DFT results

rhombohedral Sn₄Ge₅Si₅ (No. 160) (+1% biaxial strain in the (0001) plane) was studied in r²SCAN, where its computed bandgap energy equals 0.00 eV.